Calculated properties

- bcc Mo symmetric tilt Σ9 (114)/[11̄0] GB with Mn solute, optimal segregation site, A = 0.84 nm² per solute atom: DFT-r2SCAN nearest Mo neighbour distance from the Mn solute 2.47 Å, atoms-in-molecules (AIM) charge of the Mn solute atom -0.17 e, local magnetic moment of the Mn solute from Hirshfeld analysis 2.44 Bohr magnetons, Voronoi cell volume of the Mn solute 14.2 Å^3